P21/c Hf<sub>0.5</sub>Zr<sub>0.5</sub>O<sub>2</sub> with 18.8% of the cations replaced by Sb, charge-balanced by O vacancies at 4.69% site concentration, fully relaxed, single Hf<sub>13</sub>Zr<sub>13</sub>Sb<sub>6</sub>O<sub>61</sub> SQS by r2SCAN+rVV10 (remark: not checked against measurements) -> polycrystalline bulk modulus in the Hill approximation 170 GPa, shear modulus (Voigt–Reuss–Hill average) 75 GPa